Calculated properties

formula; space group; case; functional; remark; result; experimental value
tetragonal TaNS; P4/nmm; -; PET-OMat-S (machine-learned potential); -; "C44 71.39 GPa; VRH Poisson's ratio 0.316; aggregate compressional wave velocity V_P 5.674 km s⁻¹; S-wave velocity of the polycrystalline material 2.944 km s⁻¹; θ_D from elastic constants 418.0 K"; -
(11-20) rhombohedral Si3C surface; R3m; 6.8 Å film; RPBE; doubtful: it includes the strain energy of another functional's geometry; surface energy γ 0.78 J m⁻²; -
(110) zinc-blende indium nitride surface; -; 8.8 Å film; r2SCAN; -; EA 4.72 eV; InN (P63mc): electron affinity = 5.8 eV (approximate)
orthorhombic PbCaTi2O6; Pmm2; neutral vacant O site (site 4 of 4), 30-atom cell; PBEsol; -; "calculated largest gap near E_F 2.375 eV; calculated gap between the highest occupied and lowest unoccupied levels 0.000 eV"; -
hexagonal Pt2Sn3; P63/mmc; neutral vacant Sn site (6-fold site), 30-atom cell; PBEsol; -; "average outward breathing displacement of the defect's nearest neighbours 0.152 Å; largest displacement of a host atom 0.213 Å"; -
trigonal TiSSe; P3m1; sheet, 4 layers; PBE+D3(BJ); doubtful; workfunction 5.40 eV; -
(010) orthorhombic Pt2GeSi surface; Pmc21; 18.0 Å film; PET-MAD-S 1.6 (machine-learned potential); -; surface energy γ 1.78 J m⁻²; -
tetragonal Ga2Al2SbAs3; P-4m2; Ge-for-Sb substitution, 1 in 4; PBEsol; doubtful; "M_tot per cell 0.276 μB; maximum local spin moment 0.033 μB"; -